GaAlB2N4 in P3m1, -1.5% biaxial strain in the (0001) plane by MACE-MPA-0 (machine-learned potential) -> ΔE vs. the undeformed cell 6.508 meV/atom, mean in-plane stress (negative in compression) -8.499 GPa
ordered Zr0.5Ti0.5O2 in No. 13, +2.4% equibiaxial strain in (001) by rigid-ion Morse (force field) -> ΔE vs. the undeformed cell 15.84 meV/atom, mean in-plane stress (negative in compression) 8.027 GPa
La2AuCuSe4 in Pma2, -1.2% biaxial strain in the (001) plane by MACE-MPA-0 (machine-learned potential) -> ΔE vs. the undeformed cell 1.625 meV/atom, mean in-plane stress (negative in compression) -0.868 GPa
brookite TiO2 in No. 61, +1% equibiaxial strain in (001) by Buckingham (force field) -> ΔE vs. the undeformed cell 1.910 meV/atom, mean in-plane stress (negative in compression) 2.875 GPa
LiNbO3-type LiTaO3, +2.4% equibiaxial strain in (11-20) by DFT-LDA -> ΔE vs. the undeformed cell 10.98 meV/atom, mean in-plane stress (negative in compression) 6.923 GPa
Hf2ZrTiO8 in No. 6, -1.2% [001] uniaxial strain by PET-OMAD-S+D3(BJ) (machine-learned potential) -> ΔE vs. the undeformed cell 0.549 meV/atom, uniaxial stress (+ tensile, − compressive) -1.384 GPa
Mn6SnBi in No. 187, -3% equibiaxial strain in (11-20) by PET-OMat-S (machine-learned potential) -> ΔE vs. the undeformed cell 29.29 meV/atom, mean in-plane stress (negative in compression) -11.49 GPa
Ta3NbO10 in Pmm2, -1% biaxial strain in the (100) plane by PET-OMAD-S (machine-learned potential) -> ΔE vs. the undeformed cell 4.159 meV/atom, mean in-plane stress (negative in compression) -5.569 GPa
ordered Sn0.75Ge0.25O2 in No. 47, -1.5% equibiaxial strain in (001) by rigid-ion Morse (force field) -> ΔE vs. the undeformed cell 9.719 meV/atom, mean in-plane stress (negative in compression) -9.415 GPa
MoSeTe in P-6m2, +1.2% biaxial strain in the (0001) plane by DFT-LDA -> ΔE vs. the undeformed cell 3.451 meV/atom, mean in-plane stress (negative in compression) 2.319 GPa
ordered Ga0.5Al0.5N in No. 123, -2% [001] uniaxial strain by PET-OMAD-S (machine-learned potential) -> ΔE vs. the undeformed cell 3.165 meV/atom, uniaxial stress (+ tensile, − compressive) -5.971 GPa
YSc2In3N6 in No. 156, (0001) plane strained biaxially by +2%, remaining dimensions unchanged by DFT (PBEsol) (remark: doubtful) -> ΔE vs. the undeformed cell 13.59 meV/atom
Ni3In2Bi2 in No. 12, +3% equibiaxial strain in (100) by CHGNet 0.3.0 (machine-learned potential) -> ΔE vs. the undeformed cell 6.047 meV/atom, mean in-plane stress (negative in compression) 1.585 GPa
Mg2Al5 in I4/mmm, +2.4% uniaxial strain along [110] by MEAM (force field) -> ΔE vs. the undeformed cell 1.686 meV/atom, uniaxial stress (+ tensile, − compressive) 1.232 GPa
Pt2GeSi in Pmc21, +2% biaxial strain in the (001) plane, other dimensions held by SevenNet-0 (machine-learned potential) -> ΔE vs. the undeformed cell 12.08 meV/atom, mean in-plane stress (negative in compression) 5.618 GPa
Al5GaAs4Sb2 in No. 1, (100) plane strained biaxially by +2%, remaining dimensions unchanged by DFT (PBE) -> ΔE vs. the undeformed cell 8.720 meV/atom, mean in-plane stress (negative in compression) 2.644 GPa
ordered Mg0.75Zn0.25O in No. 65, +1.2% equibiaxial strain in (001) by DFT (PBEsol) -> ΔE vs. the undeformed cell 2.810 meV/atom, mean in-plane stress (negative in compression) 4.224 GPa
GeSe2 in No. 122, +1.5% [001] uniaxial strain by DFT (PBEsol) -> ΔE vs. the undeformed cell 0.207 meV/atom, uniaxial stress (+ tensile, − compressive) 0.149 GPa
ordered Zr0.25Ti0.75Si in No. 6, uniaxial ε_[100] = -3.6%, ε⊥ = 0 by PET-OMAD-S (machine-learned potential) -> ΔE vs. the undeformed cell 20.11 meV/atom, uniaxial stress (+ tensile, − compressive) -12.18 GPa
ordered Ga0.75Al0.25N in No. 156, shear strain of +2.4% between the [0001] and [1-100] directions by DFT (PBEsol) -> ΔE vs. the undeformed cell 1.896 meV/atom, shearing stress 2.268 GPa
Mg2CdZnO4 in No. 6, -0.8% equibiaxial strain in (001) by r2SCAN meta-GGA -> ΔE vs. the undeformed cell 0.798 meV/atom, mean in-plane stress (negative in compression) -1.236 GPa
BaMnPAs in No. 139, -1.6% equibiaxial strain in (110) by DFT (PBEsol) (remark: doubtful) -> ΔE vs. the undeformed cell 5.574 meV/atom
PX-phase PbTiO3, -2.25% equibiaxial strain in (110) by MACE-MPA-0 (machine-learned potential) -> ΔE vs. the undeformed cell 6.998 meV/atom, mean in-plane stress (negative in compression) -3.264 GPa
SnSi3O8 in P2/m, +0.8% biaxial strain in the (001) plane by MACE-MPA-0 (machine-learned potential) -> ΔE vs. the undeformed cell 1.589 meV/atom, mean in-plane stress (negative in compression) 3.471 GPa
CeNi4Si in No. 65, (001) plane strained biaxially by +1.5%, remaining dimensions unchanged by SevenNet-l3i5 (machine-learned potential) -> ΔE vs. the undeformed cell 6.193 meV/atom, mean in-plane stress (negative in compression) 4.613 GPa
ordered Zr0.4Ti0.6N in No. 12, +1% [001] uniaxial strain by PET-OMAD-S (machine-learned potential) -> ΔE vs. the undeformed cell 0.902 meV/atom, uniaxial stress (+ tensile, − compressive) 2.767 GPa
VCr3Si4 in No. 146, +0.8% equibiaxial strain in (0001) by PET-OMat-S (machine-learned potential) -> ΔE vs. the undeformed cell 1.672 meV/atom, mean in-plane stress (negative in compression) 2.658 GPa
Ag2ZnSnS4 in I-42m, +1.5% biaxial strain in the (110) plane by optB88-vdW -> ΔE vs. the undeformed cell 3.180 meV/atom, mean in-plane stress (negative in compression) 1.404 GPa
Ga3P2As in No. 156, +0.8% equibiaxial strain in (0001) by CHGNet 0.3.0+D3(BJ) (machine-learned potential) -> ΔE vs. the undeformed cell 0.869 meV/atom, mean in-plane stress (negative in compression) 0.739 GPa
Zn3GeO4 in No. 160, (0001) plane strained biaxially by +1.5%, remaining dimensions unchanged by r2SCAN+rVV10 -> ΔE vs. the undeformed cell 5.236 meV/atom, mean in-plane stress (negative in compression) 4.630 GPa
cubic BaTiO3 in Pm-3m, -1% uniaxial strain along [001] by rigid-ion Morse (force field) -> ΔE vs. the undeformed cell 0.546 meV/atom, uniaxial stress (+ tensile, − compressive) -1.375 GPa
PtNiSi in F-43m, +3% biaxial strain in the (110) plane, other dimensions held by SevenNet-0 (machine-learned potential) -> ΔE vs. the undeformed cell 28.02 meV/atom, mean in-plane stress (negative in compression) 9.741 GPa